DFT results

Crystal; Space group; System; Method; Remark; Result
wurtzite GaN alloyed with Zn and Hf at 8.33% and 8.33% of the cation sites, respectively; -; ε = -2% (biaxial), (0001) film, Ga₄₀Zn₄Hf₄N₄₈ SQS supercell, collective wurtzite-to-wurtzite inversion via the layered-hexagonal geometry; r²SCAN+rVV10; -; "transition-state cell volume normalized per cation site 22.58 Å^3; c/a ratio at the transition state 1.660; theoretical electronic band gap (at the transition state) 1.99 eV"
amorphous phase of In-Ga-Zn-O with 4:1:1 cation stoichiometry; -; "O atom (of a hydroxyl; neighbours Ga at 1.92 Å (which has 5 O), In at 2.08 Å (5 O); H at 0.980 Å; 0.98 Å from the defect) at interstitial H (charge +1; as a hydroxyl; nearest metals Zn at 2.3 Å, Ga at 2.5 Å, In at 2.6 Å, In at 3.4 Å and In at 3.4 Å)"; LAK on r²SCAN geometries; "such values missed their lab check; a learned potential made the glass; includes a lasting rearrangement of the glass; the sign means little, as η is near 1"; "¹⁷O quadrupole coupling constant (C_Q) -6.17 MHz; asymmetry parameter η of the electric field gradient tensor 0.75"
a-Ga-Zn-O (cation ratio Ga:Zn = 1:1); -; "Zn atom (bonded to 4 O; 3.72 Å from the defect) at an O vacancy holding two H (charge 0; as two H on metals; the missing O was bonded to 2 Ga and 1 Zn; nearest metals Ga at 1.8 Å, Ga at 2.1 Å, Zn at 2.1 Å, Ga at 3.5 Å and Zn at 3.7 Å)"; HSE06 on r²SCAN geometries; "such values missed their lab check; a learned potential made the glass"; C_Q(⁶⁷Zn) 26.2 MHz
polar orthorhombic HfO₂; Pca2₁, No. 29; (F_{O} + Zr_{Hf}) complex, charge 0, spin 1/2, on the O site with 3 Hf at a mean 2.10 Å, about C1 symmetry, nucleus: Zr with 6 O at 2.10 to 2.38 Å and 1 F at 2.21 Å, part of the defect and with the most spin; DD-PBE0 on HSE06 geometries; "hardly checked against measurements for such a metal; much of the isotropic part may be the PAW potential's error; the isotropic part is numerically unsure by about 3 MHz; the electron may be partly the host's own; the orbital term is left out, and may be large; the isotropic part lacks core polarization"; isotropic ⁹¹Zr HFCC 101 MHz
CHCHCC* → CHCC* + CH* on Si/Ti-terminated Ti₅Si₃(0001); -; -; RPBE//rev-vdW-DF2; "the program warned about an electronic state; a much lower path may exist"; forward barrier E_a,fwd, referenced to the adsorbed reactant 1.80 eV
amorphous phase of In-Ga-Zn-O with 1:2:1 cation stoichiometry; -; "In atom (bonded to 6 O; 3.97 Å from the defect) at an O vacancy (charge +2; the missing O was bonded to 2 Ga and 2 Zn; nearest metals Ga at 2.1 Å, Zn at 2.2 Å, Zn at 2.5 Å, Ga at 2.6 Å and Ga at 3.4 Å)"; r2SCAN; "such values missed their lab check, which had only other elements; a learned potential made the glass"; "¹¹⁵In NQCC (C_Q) 270 MHz; asymmetry parameter η of the electric field gradient tensor 0.42"
(Li, In)-codoped ZnO in the rocksalt structure (16.7% and 16.7% of cation sites, respectively); -; zero stress, one Zn₃₂Li₈In₈O₄₈ special quasirandom structure (SQS); HSE06 on r²SCAN+rVV10 geometries; the same calculation in r2SCAN+rVV10 missed its lab check; relative energy (wurtzite phase = 0) 86.6 meV per formula unit
fluorinated alpha-Al₂O₃(0001), 10.2 F/nm²; -; ligand transfer F* + SiCl(CH3)3 → Cl* + SiF(CH3)3, which hands Cl to a top Al atom (originally bonded to 2 O and 2 F), periodic surface cell, 1.37 nm² in area; r²SCAN+rVV10; "not checked against measurements; the starting site has a lower form"; "ΔE_ads before reaction (negative if bound) -0.85 eV; ΔE (separated reactants → separated products) -0.19 eV; final-state energy before desorption, relative to the separated reactants -1.10 eV; E_des(product) 0.90 eV"